Mn at the Σ11 (332)[1-10] symmetric tilt grain boundary in fcc Cu, solute in place of Cu, solute density per area 3.34 nm⁻² by DFT (r2SCAN) → min. Mn-Mn interatomic distance, d_min 2.53 Å, closest Mn-Cu approach 2.58 Å, net atomic charge of the Mn solute from Bader analysis 0.58 e, additional expansion perpendicular to the boundary plane vs. the clean boundary 0.06 Å, Mn dopant magnetic moment 3.96 μ_B